orthorhombic BaCN₂ [Pnnm], (0 1 0) facet | r²SCAN+rVV10 | surface energy σ: 0.44 J/m2
orthorhombic RhCoO₃ [Pna2₁], (1 0 0) facet, non-spin-polarized | DFT-r2SCAN | surface energy σ: 2.08 J/m2